Relaxed structures from a DFT study of interstitial C near the interface of amorphous Al2O3 on amorphous InGaZn4O7

They can include metastable forms and reference structures, such as a clean host or a free molecule. Learned potentials proposed many of the starting structures, and made any amorphous part.

A periodic cell (Al52Ga11In11O155Zn44), relaxed in r2SCAN:
273
Lattice="11 0 0 0 11 0 0 0 25.5228" pbc="T T T"
Al 3.603 1.327 0.013
Zn 3.538 4.321 0.076
Zn 0.545 1.319 0.172
O 5.47 3.832 0.152
O 8.586 7.726 0.227
Al 10.68 4.573 0.308
Zn 2.327 6.876 0.272
Zn 5.082 8.57 0.374
Ga 6.63 0.437 0.475
Zn 10.554 7.891 0.465
O 6.993 9.667 0.579
In 7.582 5.802 0.656
O 3.19 8.794 0.767
Zn 8.599 2.252 1.359
O 2.999 5.582 1.459
O 5.978 7.157 1.46
O 3.916 1.91 1.649
O 10.405 1.499 1.803
O 7.764 3.979 1.856
O 6.836 1.319 2.054
O 10.873 4.466 2.069
O 0.818 7.614 2.125
In 7.729 8.41 2.161
In 5.739 3.169 2.267
Zn 1.308 5.704 2.543
Zn 4.463 6.445 2.455
Zn 2.345 8.869 2.585
O 8.544 6.503 2.709
Zn 10.772 10.864 2.79
O 9.551 9.327 2.972
Ga 3.026 1.157 3.087
Zn 0.178 2.83 3.121
O 1.819 10.713 3.095
O 4.797 4.75 3.423
Zn 10.419 7.585 3.553
O 3.823 7.944 3.625
O 6.944 9.667 3.628
O 2.002 2.561 3.763
In 8.532 4.594 3.751
Zn 6.537 0.871 3.954
O 4.544 1.183 4.125
O 6.878 2.919 4.204
O 1.855 5.567 4.464
Zn 5.407 8.828 4.467
Ga 8.68 10.021 4.593
O 10.313 0.19 4.748
O 10.082 3.398 4.707
In 3.193 3.931 4.756
Zn 5.69 5.668 4.949
O 0.901 8.421 4.864
O 9.915 6.4 5.12
Zn 2.581 7.393 5.077
Zn 1.044 10.344 5.152
O 7.757 0.408 5.448
O 7.554 5.16 5.539
O 6.263 7.381 5.578
In 0.247 4.869 5.732
Zn 4.259 0.506 5.863
Zn 9.447 1.583 5.927
O 8.855 8.706 5.863
Ga 8.087 6.943 5.973
O 4.629 4.464 6.123
O 5.106 9.794 6.112
O 2.401 0.196 6.228
In 6.576 3.245 6.25
O 1.76 3.604 6.612
In 10.715 7.951 6.605
O 3.252 7.766 6.85
Zn 6.685 10.774 6.934
Zn 1.527 1.652 7.036
O 5.499 1.475 7.081
O 8.278 2.463 7.237
Zn 5.29 8.212 7.283
O 0.565 6.153 7.452
Zn 2.696 9.588 7.501
O 10.727 1.478 7.596
O 0.719 9.435 7.575
O 8.73 6.951 7.789
Zn 4.697 5.073 8.002
Zn 2.328 6.799 8.224
O 6.274 4.037 8.264
O 6.699 9.581 8.443
Ga 1.956 3.857 8.484
O 5.572 6.752 8.521
Zn 4.271 1.21 8.585
Zn 9.744 2.881 8.582
Zn 0.013 10.855 8.65
O 2.585 2.143 8.84
Zn 7.02 2.328 8.822
Zn 7.307 5.649 8.866
O 3.841 10.319 8.904
Zn 10.237 5.752 8.954
O 3.104 5.13 9.103
In 8.331 8.535 9.201
O 0.398 3.987 9.417
O 8.8 4.502 9.368
O 9.494 10.172 9.719
O 2.376 7.734 9.859
O 5.699 1.386 9.958
O 8.583 2.061 10.109
Zn 5.692 10.241 10.102
O 1.164 10.991 10.25
O 10.431 7.159 10.272
Zn 5.496 7.277 10.381
O 7.505 7.087 10.451
In 2.841 9.626 10.691
Ga 8.557 0.399 10.868
In 2.144 1.721 10.949
Ga 8.424 3.704 11.116
Ga 1.08 7.278 11.053
Zn 3.455 5.118 11.21
O 4.757 8.849 11.242
Ga 5.407 2.491 11.391
O 6.599 3.916 11.354
Zn 0.406 4.41 11.375
Zn 10.787 10.004 11.415
O 7.181 10.357 11.361
O 3.699 3.197 11.476
Zn 8.975 6.949 11.745
O 3.484 0.335 11.802
O 9.611 4.952 11.854
O 4.924 6.144 11.936
O 1.7 5.778 12.038
O 1.195 8.829 12.038
O 9.78 0.428 12.224
O 0.728 2.671 12.155
O 9.399 8.651 12.648
Zn 6.458 5.32 12.767
O 8.451 2.652 12.882
Zn 4.73 7.848 12.973
Zn 7.739 9.567 13.03
O 5.631 1.635 13.122
Ga 10.185 2.006 13.142
Al 4.119 0.536 13.406
O 7.992 6.236 13.609
Zn 0.01 8.588 13.688
Zn 9.659 5.292 13.803
O 3.003 7.532 13.864
Al 2.001 6.07 14.01
Ga 7.109 2.431 14.107
Zn 1.581 2.689 14.129
Zn 4.313 3.262 14.06
O 6.328 8.317 14.1
O 2.725 4.427 14.212
O 0.216 6.673 14.218
O 3.197 1.662 14.292
O 6.18 4.079 14.326
O 4.223 9.984 14.317
O 0.21 1.261 14.424
O 10.522 3.731 14.382
O 7.2 10.631 14.599
O 1.237 9.627 14.825
Al 2.855 8.92 14.928
Al 7.56 7.312 14.97
Al 5.777 9.757 15.249
Al 0.367 -0.001 15.548
O 7.793 1.885 15.752
O 9.036 7.821 15.834
O 9.712 10.416 15.941
Al 8.126 0.176 15.963
Al 5.89 4.771 16.049
O 4.342 5.691 15.998
O 1.816 5.999 15.972
Al 0.183 6.704 16.044
O 4.585 3.243 16.145
Al 10.754 3.763 16.102
Al 2.955 4.432 16.133
O 1.49 3.249 16.249
O 6.82 6.365 16.233
O 5.314 0.15 16.546
O 10.096 5.411 16.573
O 3.186 8.413 16.574
O 6.355 8.89 16.692
O 7.387 4.144 16.969
Al 9.728 8.96 16.957
O 0.9 0.521 17.061
Al 4.826 1.775 17.089
O 0.329 8.187 17.054
O 9.845 2.848 17.231
Al 3.509 6.484 17.399
Al 1.61 1.988 17.521
Al 7.952 2.522 17.515
Al 8.531 5.369 17.52
O 7.73 0.006 17.709
Al 6.415 7.453 17.793
Al 1.922 8.648 17.812
O 3.278 1.526 17.929
O 3.064 4.717 17.921
Al 6.073 10.239 17.971
O 6.156 2.318 18.188
O 5.017 6.549 18.433
O 7.776 6.595 18.565
O 2.412 7.19 18.61
O 9.468 9.415 18.658
O 2.212 10.025 18.829
O 1.085 2.926 18.919
O 8.771 1.891 19.087
Al 10.186 3.061 19.088
O 9.161 4.564 19.071
O 5.983 8.811 19.073
Al 8.928 0.127 19.229
Al 3.321 0.334 19.243
O 5.081 0.121 19.323
Al 2.506 4.17 19.476
Al 5.735 3.075 19.705
O 6.446 4.67 20.035
O 1.125 5.285 20.045
O 3.936 3.081 20.095
Al 8.176 5.605 20.137
Al 5.186 5.91 20.073
O 0.718 8.396 20.137
Al 9.99 8.483 20.051
O 10.662 0.238 20.249
Al 2.011 6.947 20.317
Al 1.169 10.13 20.408
O 9.345 6.963 20.459
O 7.745 10.786 20.545
O 3.562 5.557 20.624
Al 5.035 8.619 20.558
O 2.435 0.406 20.78
Al 6.096 0.322 20.865
O 10.511 3.021 20.93
O 3.303 8.315 20.959
O 5.909 2.052 21.138
O 5.853 7.136 21.186
Al 0.555 4.356 21.399
O 9.496 9.161 21.633
Al 10.726 1.417 21.652
O 5.288 9.955 21.654
Al 4.263 2.608 21.837
O 2.166 3.757 22.03
O 8.346 5.525 22.005
O 1.822 6.622 22.125
Al 9.018 7.272 22.18
Al 8.392 10.461 22.22
O 0.937 10.046 22.352
O 9.218 1.106 22.508
Al 3.275 5.314 22.5
Al 2.338 0.301 22.57
Al 2.963 8.053 22.728
O 3.955 1.124 22.756
O 4.705 4.065 22.801
O 1.052 1.596 22.911
O 10.779 4.809 22.937
O 6.819 0.298 22.971
O 7.633 7.885 23.037
Al 5.962 7.192 23.087
O 4.196 6.81 23.15
Al 8.946 4.56 23.312
O 10.424 7.477 23.266
O 7.536 3.362 23.397
Al 10.606 9.289 23.372
Al 5.055 10.528 23.378
Al 7.877 1.642 23.524
O 3.246 9.825 23.474
Al 0.801 6.344 23.639
Al 1.621 3.245 23.745
O 8.951 9.916 23.89
Al 6.016 4.195 24.008
O 2.276 5.078 24.09
O 5.741 8.836 24.09
O 6.501 5.859 24.231
O 1.928 7.852 24.204
Al 7.713 8.843 24.575
O 2.992 2.704 24.719
Al 2.112 9.543 25
O 5.025 0.371 25.071
O 0.362 3.136 25.062
O 9.091 4.768 25.066
O 0.289 9.52 25.084
O 8.007 1.407 25.237
O 0.367 6.144 25.42
O 2.162 0.293 25.496

A periodic cell (Al104CGa22In22O310Zn88, charge +4), relaxed in HSE06:
547
Lattice="11 11 0 -11 11 0 0 0 25.5228" pbc="T T T"
Zn 3.602 4.385 0.047
O 2.167 11.314 0.022
Al 3.602 12.354 0.043
Zn 3.563 15.401 0.004
Zn 0.54 1.364 0.101
Zn 0.55 12.362 0.134
O 5.503 14.851 0.147
O -5.365 15.012 0.145
Zn 2.338 6.886 0.212
O -2.419 7.784 0.173
O -2.561 18.641 0.239
Al -0.311 4.628 0.318
Zn -5.861 8.637 0.309
Zn 5.058 8.61 0.343
Al -0.303 15.605 0.307
Zn -0.449 7.933 0.422
Zn 2.235 18.025 0.401
O 6.959 9.723 0.533
O -3.972 9.762 0.534
Ga -4.336 11.526 0.454
Ga 6.624 11.511 0.485
In -3.666 16.674 0.477
In -3.411 5.867 0.641
O 3.191 8.798 0.743
O -7.712 8.928 0.703
Zn -2.378 13.406 1.341
O 3.012 5.613 1.434
O -4.972 7.241 1.417
Zn 8.596 13.316 1.392
O 3.054 16.631 1.394
O 6.011 7.125 1.464
O -7.019 12.94 1.621
O 3.939 12.876 1.704
O -0.559 1.618 1.788
O -0.596 12.614 1.798
O -3.245 3.999 2.042
In 7.679 8.475 2.04
O -0.007 15.492 2.05
O -0.183 4.572 2.112
O 0.814 7.643 2.127
In -3.254 8.504 2.082
O -4.118 12.418 2.057
O 6.849 12.36 2.103
O -3.204 15.179 2.063
O 1.256 18.617 2.146
In 5.708 14.209 2.226
In -5.256 14.188 2.259
Zn -6.509 6.532 2.361
Zn 1.34 5.779 2.542
Zn 4.441 6.465 2.46
Zn -8.31 9.038 2.545
O -2.39 6.634 2.591
Zn 2.348 8.888 2.551
Zn 1.434 16.672 2.583
Zn -0.35 10.944 2.724
O -1.427 20.52 2.707
Zn 10.91 11.077 2.815
O -1.481 9.386 2.941
O 1.635 10.685 3.01
O -9.122 10.752 3.032
Ga 3.012 11.977 3.034
Zn 0.247 2.912 3.093
Ga -7.928 12.188 3.053
Zn 0.311 13.872 3.102
O 4.876 15.884 3.307
Zn 0.017 19.393 3.255
O -6.224 15.699 3.38
O -2.55 17.871 3.397
Zn -0.559 7.698 3.548
O 6.932 9.623 3.549
In -2.131 4.849 3.631
O 3.755 7.904 3.62
O -4.062 9.695 3.598
O 2.054 2.588 3.727
O -7.099 7.96 3.67
Zn 6.205 11.664 3.845
O 2.132 13.452 3.818
O 4.324 11.021 3.867
Zn -4.474 11.811 3.938
O -6.443 12.091 4.113
In -2.576 15.284 4.104
Ga 8.614 10.111 4.328
O -4.156 13.9 4.335
O 5.518 13.554 4.357
O 1.853 5.562 4.481
Zn -5.507 8.795 4.512
Zn 5.299 8.863 4.487
O 1.977 16.458 4.494
C -1.941 18.141 4.47
Ga -2.346 9.996 4.59
In 3.485 14.811 4.607
O -0.87 3.38 4.7
O 10.269 11.091 4.741
In 3.172 3.944 4.773
O -0.757 11.182 4.763
O -0.792 14.424 4.752
Zn -5.265 5.685 4.858
O 0.86 8.413 4.934
Zn -5.309 16.575 4.853
O -1.101 6.297 5.036
Zn 1.017 10.366 4.989
O -1.209 17.253 5.012
O 0.823 19.327 4.991
Zn 2.572 7.411 5.117
Zn 2.606 18.351 5.056
O -1.992 19.29 5.074
O -3.448 4.988 5.314
O 7.713 11.392 5.311
O 6.159 7.306 5.394
Zn -10.14 10.263 5.515
O -3.293 11.339 5.493
O -4.68 7.328 5.616
In 0.278 4.843 5.759
O -2.137 8.596 5.751
Zn -6.809 11.411 5.839
Zn 4.187 11.379 5.771
In 0.482 15.721 5.764
Ga -2.904 6.824 5.934
Zn 9.401 12.582 5.888
O -3.547 16.095 5.871
O -5.919 9.728 6.144
Zn -1.62 12.382 6.102
O -6.369 15.424 6.112
O 4.618 15.614 6.103
O 5.227 9.786 6.166
O 2.311 11.129 6.22
In 6.401 14.201 6.211
O -8.647 11.177 6.313
In -4.547 14.16 6.405
O 1.787 3.613 6.641
In -0.346 7.934 6.617
O 1.841 14.504 6.746
In -0.43 18.843 6.729
Ga -3.824 17.763 6.81
O 3.179 7.806 6.921
Zn 6.682 10.889 6.931
O 3.17 18.745 6.865
Zn -4.394 10.742 6.976
O 5.314 12.438 7.028
Zn 1.532 1.685 7.105
O -5.604 12.419 7.081
Zn 1.506 12.599 7.078
O 8.109 13.351 7.163
Zn -5.733 8.165 7.308
O -2.797 13.388 7.319
O 0.509 6.148 7.427
O 0.442 17.06 7.404
O 0.548 20.489 7.437
Zn 2.423 9.582 7.501
O -0.322 1.496 7.555
Zn -8.344 9.534 7.573
O -2.287 6.908 7.745
Zn 4.973 8.647 7.688
O -0.302 12.42 7.664
O -2.311 18.449 7.653
O 0.546 9.318 7.771
Zn 4.693 5.16 7.932
Zn 4.674 16.098 7.989
O 5.834 6.81 8.231
O 6.242 15.024 8.219
Zn 2.309 17.712 8.225
Zn 2.211 6.818 8.261
O -4.877 14.963 8.438
Zn -1.348 2.84 8.538
Ga 1.993 3.878 8.526
O -4.298 9.57 8.495
O 6.678 9.716 8.539
O -5.437 6.74 8.555
Zn 4.227 12.062 8.591
Zn -6.757 12.182 8.641
Zn -1.259 13.821 8.645
Ga 2.013 14.746 8.6
Zn 0.007 21.888 8.674
O 3.804 10.119 8.807
Zn -0.046 10.831 8.771
Zn 6.958 13.351 8.845
Zn -3.704 5.613 8.865
O -7.184 10.296 8.927
O 2.572 13.022 8.939
O -8.431 13.155 8.877
Zn -3.965 13.254 8.919
Zn -0.758 5.708 8.999
O 3.145 5.181 9.057
O 3.094 16.11 9.127
Zn -0.693 16.631 9.093
In -2.674 8.496 9.179
O -2.208 4.44 9.337
O 0.428 4.023 9.429
In 8.25 8.636 9.39
O -2.169 15.446 9.397
O 0.435 14.947 9.492
Zn -3.89 16.271 9.469
O 9.539 10.187 9.746
O 2.222 18.827 9.742
O -1.562 10.123 9.799
O 2.409 7.665 9.933
O -5.313 12.365 10.001
O 5.657 12.359 9.974
O 8.532 13.032 10.099
Zn -5.3 10.215 10.166
O -9.818 11.002 10.243
O -2.396 13.017 10.186
O -0.549 7.117 10.3
Zn 5.716 10.343 10.277
O 1.178 10.938 10.313
O -0.589 18.126 10.281
O -3.466 7.056 10.429
Zn -5.471 7.246 10.423
Zn 5.56 7.308 10.404
O -3.5 17.999 10.458
In -8.154 9.618 10.714
In 2.825 9.572 10.699
Ga 8.61 11.401 10.898
Ga -2.453 11.353 10.958
In -8.842 12.717 10.99
In 2.149 12.656 11.048
Ga 1.073 18.288 11.047
Ga -2.582 3.672 11.131
Ga 1.08 7.246 11.111
Zn 3.447 5.132 11.247
O -6.269 8.809 11.244
O 4.783 8.847 11.208
Ga -2.485 14.603 11.247
O 7.333 10.194 11.326
O 6.594 14.895 11.343
O -4.328 14.954 11.313
Zn 3.474 16.1 11.29
Zn 0.405 4.386 11.404
Ga -5.582 13.517 11.402
Ga 5.39 13.486 11.413
O -7.28 14.215 11.439
Zn -0.234 9.944 11.479
O -3.861 10.382 11.462
O 3.686 14.174 11.478
Zn 0.472 15.383 11.478
Zn -0.164 21.032 11.457
Zn -2.024 6.944 11.762
O -7.507 11.328 11.812
O 3.555 11.272 11.773
Zn -1.989 17.919 11.803
O -1.403 4.921 11.852
O 4.975 6.147 11.896
O -1.349 15.922 11.896
O -6.052 6.136 11.975
O 1.723 16.808 12.031
O 1.227 19.824 12.04
O 1.709 5.75 12.071
O 1.211 8.799 12.075
O 0.742 2.655 12.174
O 0.734 13.628 12.201
O -1.199 11.409 12.273
O 9.806 11.44 12.256
O -1.579 8.643 12.669
O -1.538 19.634 12.652
Zn -4.526 5.289 12.799
Zn -4.525 16.316 12.824
O -2.554 2.619 12.877
O -2.535 13.616 12.938
Zn 4.749 7.845 12.996
Zn -6.253 7.851 13.011
Zn -3.243 9.551 13.09
Zn 7.833 9.564 13.101
O 5.664 12.591 13.103
O -5.357 12.67 13.12
Ga -0.804 2.024 13.19
Ga -0.792 12.966 13.214
Al -6.855 11.535 13.41
Al 4.152 11.513 13.398
O -3.001 6.236 13.617
O -2.977 17.246 13.624
Zn 0.019 8.57 13.746
Zn 0.067 19.571 13.717
Zn -1.33 5.29 13.816
O 3.027 7.524 13.874
Zn -1.307 16.294 13.868
O 3.019 18.549 13.897
Al 2.017 6.063 14.053
O -4.644 8.331 14.122
O 6.36 8.322 14.096
Ga 7.116 13.408 14.121
Zn -6.674 14.253 14.128
Zn 4.312 14.258 14.117
Al 2.035 17.089 14.082
Zn 1.599 2.67 14.17
O 2.735 4.419 14.233
O 0.228 6.652 14.234
O 3.208 12.661 14.213
Ga -3.891 13.41 14.161
Zn 1.586 13.684 14.201
O 2.724 15.435 14.237
O -6.748 9.992 14.331
O 4.243 9.97 14.321
O -7.781 12.656 14.285
O 6.178 15.048 14.341
O -4.801 15.075 14.344
O 0.246 17.662 14.254
O 0.224 1.254 14.448
O -0.505 3.707 14.396
O -0.477 14.704 14.418
O 0.24 12.24 14.48
O 7.225 10.64 14.608
O -3.787 10.664 14.624
O 1.259 20.639 14.848
Al 2.868 8.909 14.949
O 1.255 9.622 14.865
Al -3.427 7.308 14.991
Al -8.121 8.941 14.958
Al -3.426 18.319 14.998
Al -5.198 9.775 15.275
Al 5.801 9.764 15.254
Al -10.622 11.001 15.58
Al 0.381 10.985 15.609
O -1.937 7.805 15.836
O -3.183 12.893 15.786
O 7.802 12.884 15.764
O -1.947 18.824 15.85
O 4.345 5.682 15.998
O 1.826 6.008 15.982
O -1.282 10.404 15.962
O 9.72 10.416 15.956
Al -2.86 11.182 15.999
Al 8.138 11.181 15.989
O 4.348 16.681 16.016
O 1.841 17.016 16.012
Al -0.25 3.751 16.115
Al 0.184 6.697 16.065
Al -0.235 14.765 16.136
Al -5.103 15.775 16.079
Al 5.9 15.773 16.07
Al 0.206 17.711 16.085
Al 2.958 4.437 16.152
O -4.19 6.37 16.235
O -6.389 14.241 16.171
O 4.578 14.232 16.166
Al 2.97 15.435 16.174
O -4.191 17.372 16.232
O 1.49 3.253 16.258
O 1.502 14.258 16.279
O 5.331 11.157 16.544
O -0.896 5.398 16.579
O -7.796 8.428 16.596
O 3.195 8.4 16.589
O -5.662 11.159 16.563
O -0.889 16.417 16.583
O -4.59 8.907 16.704
O 6.396 8.899 16.685
O -3.603 4.149 16.977
Al -1.271 8.948 16.974
O -3.596 15.157 16.987
Al -1.263 19.966 16.977
O 0.332 8.18 17.068
O -10.095 11.532 17.087
O 0.889 11.545 17.111
Al -6.152 12.777 17.127
Al 4.839 12.775 17.121
O 0.342 19.199 17.075
O -1.156 2.852 17.252
O -1.148 13.876 17.27
Al 3.512 6.495 17.391
Al 3.519 17.493 17.416
Al 1.613 1.999 17.539
Al -2.449 5.356 17.542
Al -3.038 13.534 17.549
Al 7.959 13.527 17.531
Al -2.443 16.364 17.549
Al 1.61 13.006 17.564
O -3.254 11.037 17.737
O 7.739 11.021 17.729
Al -4.57 7.461 17.8
Al 6.424 7.458 17.789
Al 1.923 8.641 17.826
Al 1.939 19.663 17.83
O 3.067 4.73 17.923
O -7.716 12.539 17.934
O 3.282 12.532 17.941
O 3.079 15.732 17.948
Al -4.9 10.249 17.982
Al 6.089 10.244 17.962
O -4.83 13.346 18.216
O 6.166 13.334 18.206
O -5.97 6.565 18.438
O 5.024 6.557 18.415
O -3.209 6.596 18.56
O 2.418 7.185 18.613
O -3.213 17.606 18.562
O 2.427 18.207 18.625
O -1.526 9.431 18.663
O -1.518 20.44 18.671
O -8.77 10.042 18.842
O 2.226 10.024 18.827
O 1.085 2.945 18.926
O 1.094 13.959 18.949
Al -0.81 3.067 19.107
O -1.829 4.571 19.093
O -5.008 8.825 19.075
O 5.974 8.823 19.055
O -2.213 12.913 19.114
O 8.772 12.904 19.105
Al -0.806 14.085 19.118
O -1.823 15.593 19.105
Al -2.048 11.149 19.237
Al 8.941 11.146 19.244
Al -7.663 11.349 19.241
Al 3.326 11.331 19.236
O -5.905 11.142 19.306
O 5.086 11.125 19.305
Al 2.493 4.189 19.467
Al 2.52 15.198 19.504
Al -5.267 14.115 19.72
Al 5.75 14.102 19.718
O -4.543 4.695 20.053
O 1.127 5.29 20.062
Al -2.815 5.622 20.144
Al -5.802 5.936 20.078
Al 5.178 5.94 20.057
O 0.725 8.409 20.122
Al -1.001 8.502 20.05
O -7.071 14.121 20.086
O 3.957 14.112 20.108
O -4.554 15.708 20.058
O 1.145 16.319 20.069
Al -2.82 16.643 20.145
Al -0.987 19.525 20.066
O 0.736 19.431 20.156
Al 2.011 6.956 20.312
O -0.319 11.256 20.252
O 10.668 11.262 20.255
Al 2.037 17.978 20.331
Al 1.183 10.138 20.402
Al -9.815 10.171 20.398
O -1.66 6.99 20.458
Al 5.02 8.664 20.537
O -3.242 10.815 20.545
O -1.674 18.026 20.471
O 3.56 5.595 20.622
Al -5.946 8.648 20.564
O 7.756 10.796 20.564
O 3.579 16.581 20.641
Al 6.101 11.34 20.823
Al -4.891 11.358 20.833
O 2.448 11.42 20.77
O -8.553 11.456 20.774
O -0.478 3.024 20.952
O -7.67 8.334 20.974
O 3.296 8.358 20.951
O -0.476 14.048 20.958
O -5.117 13.074 21.14
O 5.918 13.059 21.139
O -5.134 7.163 21.187
O 5.838 7.179 21.154
Al 0.559 4.363 21.414
Al 0.571 15.381 21.408
O -1.482 9.188 21.63
O -5.701 10.008 21.637
O 5.302 9.991 21.65
Al -0.246 12.434 21.648
Al -0.256 1.424 21.673
O -1.464 20.203 21.665
Al -6.776 13.628 21.814
Al 4.28 13.628 21.837
O 2.178 3.782 22.047
O -2.629 5.546 22.015
O 2.18 14.772 22.029
O -2.616 16.558 22.015
O 1.818 6.647 22.117
O 1.843 17.663 22.136
Al -1.97 7.294 22.173
Al -2.585 10.496 22.203
Al 8.378 10.478 22.239
Al -1.974 18.297 22.19
O -10.053 10.12 22.329
O 0.962 10.059 22.338
Al 3.268 5.36 22.478
O -1.752 12.132 22.504
Al 3.293 16.332 22.497
Al -8.649 11.34 22.562
Al 2.352 11.32 22.553
O 9.246 12.094 22.551
Al -7.996 8.066 22.741
Al 2.948 8.098 22.708
O -7.05 12.164 22.775
O 3.962 12.152 22.76
O -6.315 15.08 22.773
O 4.715 15.072 22.822
O 1.075 12.608 22.918
O -0.205 15.861 22.944
O 1.065 1.636 22.951
O -0.21 4.826 22.961
Al 5.938 7.246 23.007
O -3.352 7.912 23.015
O 7.621 7.932 22.991
O -4.153 11.334 22.983
O 6.838 11.312 23.023
O 4.184 6.858 23.13
Al -5.012 7.21 23.069
O -6.774 6.817 23.16
Al -2.045 4.592 23.332
O -0.574 7.502 23.264
Al -0.382 9.315 23.345
O -3.433 14.388 23.346
Al -2.012 15.575 23.303
O -0.574 18.52 23.32
Al -0.389 20.369 23.292
Al -5.921 10.578 23.355
Al 5.05 10.595 23.365
O 7.567 14.377 23.406
O -7.743 9.856 23.453
O 3.254 9.866 23.479
Al -3.089 12.668 23.508
Al 7.901 12.657 23.547
Al 0.799 6.377 23.622
Al 0.863 17.354 23.645
Al 1.64 14.263 23.741
Al 1.658 3.301 23.763
O 8.94 9.9 23.918
O -2.029 9.962 23.869
Al -4.961 15.206 23.874
O -5.225 8.883 24.043
Al 6.047 15.211 24
O 2.304 5.132 24.093
O 5.737 8.851 24.074
O 2.267 16.09 24.074
O -4.519 16.878 24.075
O -4.466 5.875 24.226
O 1.917 7.897 24.179
O 1.963 18.87 24.225
Al -3.277 8.899 24.524
Al 7.626 8.877 24.523
O -7.949 13.772 24.735
O 2.978 13.732 24.769
Al -8.869 9.59 24.957
Al 2.108 9.58 24.986
O 0.341 14.174 25.024
O 0.297 20.559 25.015
O 0.423 3.212 25.104
O -1.919 4.766 25.113
O 0.292 9.563 25.062
O -5.94 11.432 25.056
O 5.027 11.415 25.082
O -1.941 15.759 25.096
O -2.983 12.534 25.24
O 8.015 12.463 25.272
O 0.373 6.182 25.412
O 0.335 17.197 25.422
O -8.836 11.343 25.464
Al -7.382 12.351 25.503
Zn -0.639 18.89 25.502
